[HSE06-D3(BJ)//r2SCAN+rVV10] amorphous Al₂O₃ with 7.2×10¹⁴ OH/cm², N,N-dimethylaniline adsorbed, A = 1.11 nm² per cell (remark: not checked against measurements; one patch of a glass that a learned potential made; the slab has a lower form): molecular adsorption energy (negative if bound) = -1.43 eV
[RPBE + a wind-force scattering model] cubic Nb (Im3̄m, cubic), hop of a single Ga impurity into an adjacent Nb vacancy, migration path of 2.86 Å, initial-to-final site vector (0.5, 0.5, 0.5) in crystal coordinates (remark: the same calculation in r2SCAN missed its lab check; its sign is often wrong in transition metals): electron-wind coefficient K, the wind's effective charge times the resistivity (negative if pushed along the electron flow) (current along the jump) = 64 μΩ cm
[HSE06-D3(BJ)//r2SCAN+rVV10] H/Ge(111) at a coverage of one H on every top-layer Ge atom, etch step (*Ge)3GeF + HF(g) + H2O(g) → (*Ge)2GeF2 + *GeH + H2O(g) (HF breaking the Ge-Ge back bond, with H2O as the proton's relay), simulation cell of 1.25 nm² (remark: not checked against measurements): co-adsorption energy of both molecules before reaction (negative if bound) = -0.91 eV, reaction energy (from the separated reactants to the separated products) = 0.45 eV, reaction energy (from the separated reactants to the adsorbed products, before desorption) = 0.17 eV, desorption energy of the gaseous product = 0.29 eV
[HSE06 on r2SCAN geometries] amorphous mixed oxide of indium, gallium and zinc in the atomic proportions 1:1:2, O atom (neighbours Ga at 1.85 Å (which has 3 O), Zn at 2.00 Å (4 O), Zn at 2.12 Å (5 O), In at 2.26 Å (6 O); 3.03 Å from the defect) at an O vacancy (charge +1; the missing O was bonded to 2 In, 1 Ga and 1 Zn; nearest metals Ga at 1.9 Å, In at 2.1 Å, Zn at 2.5 Å, In at 2.7 Å and Ga at 3.0 Å) (remark: not checked against measurements; a learned potential made the glass; this form is never the stable one in HSE06): isotropic ¹⁷O hyperfine coupling = -39.3 MHz, principal ¹⁷O hyperfine value (smallest in size) = -30.9 MHz, principal ¹⁷O hyperfine value (middle in size) = -31.2 MHz, principal ¹⁷O hyperfine value (largest in size) = -55.7 MHz
[optB88-vdW//r2SCAN+rVV10] Si(100)-(2×1) with Cl-Si-Si-Cl surface dimers (one Cl per dimer atom), reaction HfCl4 → HfCl3* + Cl* (opening one of the surface's Si-Si bonds), A = 1.18 nm² per cell (remark: r2SCAN+rVV10 missed its lab check on barriers; a higher saddle may lie on the way; a lower path may exist; the saddle covers only part of the step): activation barrier (from the adsorbed state) = 2.24 eV, transition-state energy (relative to the separated reactants) = 1.80 eV
[B3LYP-D4/C-PCM] SiO₂ etching by aqueous HF₂⁻ plus NH₄⁺ (cluster Si(OSiH₃)(OH)₂-OSiH₃, Si-O bond broken), explicit solvation by 3 extra waters, 1 molar etchant in preassociated form, associative channel (remark: this method missed its lab check): Gibbs energy rise at 25 °C (between the two points that set ωB97M-V's barrier) = 58.7 kJ/mol
[HSE06 ΔSCF on r2SCAN geometries] a-InGaZnO₄ (cooling rate 270 K/ps), In atom (with a share of the trapped electrons; neighbours O at 2.22, 2.24 and 2.36 Å; nearest metal Ga at 3.05 Å; 2.69 Å from the defect) at interstitial H (charge -1; as a hydroxyl; nearest metals Zn at 2.5 Å, In at 2.5 Å, In at 2.7 Å, Zn at 2.7 Å and Zn at 2.8 Å) (remark: not checked against measurements; a learned potential made the glass; the structure isn't a minimum in HSE06; it may ionize in a larger cell; metals trap two of the electrons, and in HSE06 such forms are almost never as stable as charge +1; includes a lasting rearrangement of the glass; without the cell's charged background, about 0.2 eV higher per unit of positive charge): core-level In 3d binding-energy shift (relative to its element's mean in the defect-free film) = -0.86 eV
[ωB97M-V//r2SCAN+rVV10] H2O adsorbed on AlN(0001), with OH on three in four of the top Al atoms and H2O on the rest, non-dissociative adsorption, θ = 1.00 nm⁻² (remark: not checked against measurements; the slab has an unscreened polarization field; the surface is metastable, as it has a lower form): adsorption energy (negative if bound) = -0.63 eV
[transition-state theory on r2SCAN+rVV10] amorphous SiO₂ with 4.1×10¹⁴ OH/cm², reaction O-H* + Ru(chd)(CO)3 → O-Ru(CO)3(chd·H)* (Ru(chd)(CO)3 = tricarbonyl(1,3-cyclohexadiene)ruthenium) at a full inhibitor layer of bis(dimethylamino)dimethylsilane (bound by SiMe2(NMe2)2 + H* → SiC4H12N* + C2H7N; 2.1 per nm²), 1.45 nm² slab cell, gas phase at 10 Pa (remark: not checked against measurements; from a constrained structure, not a true saddle; one patch of a glass that a learned potential made; the final products' energy is unknown; the slab has a lower form; with estimated vibrations): log10 of the net rate per site in s⁻¹, ignoring competing reactions (150 °C) = -46.1, log10 of the net rate per site in s⁻¹, ignoring competing reactions (250 °C) = -37.6, log10 of the net rate per site in s⁻¹, ignoring competing reactions (350 °C) = -31.8
[RPBE at r2SCAN's lattice] 4H-SiC, interstitial N atom, 4H polytype, charge state +1, C1 symmetry, close to Cs: bond length N-C (at the defect) = 1.330 Å
[rev-vdW-DF2] an adlayer of Cp on Si-terminated ZrSi2(021) (axes c < a < b), 1.53 nm² cell: work function (4.6 per nm²) = 3.96 eV, mean Bader charge per adsorbate (4.6 per nm²) = -0.70 e, work function (5.2 per nm²) = 4.04 eV, mean Bader charge per adsorbate (5.2 per nm²) = -0.63 e
[PBE0-D3(BJ)//ωB97X-D3(BJ)] gas-phase dissociative electron attachment e⁻ + MoO(acac)2 → MoO(acac)⁻ + acac, acac: acetylacetonato (remark: not checked against measurements): thermochemical threshold energy at 0 K = 3.16 eV